DFT results

Within r²SCAN, the (v_O + C_Si) complex in quartz (silicon(IV) oxide) (space group P3221, no. 154) (charge state -2, C1 symmetry) (remark: the structure may be metastable in r2SCAN) is found to have an interatomic distance d_C–O from the defect C, averaged over 2 adjacent O atoms of 1.436 Å and a total magnetic moment (spin contribution) of 0 μB.

Within PBEsol at r²SCAN's lattice, C on O's site next to Lu on Hf's site in monoclinic HfO2 (space group P21/c) (charge +3, at a 3-fold site of O, C1 symmetry) (remark: the structure may be metastable in r2SCAN) is found to have an interatomic distance d_C–O from the defect C, averaged over 2 adjacent O atoms of 1.324 Å.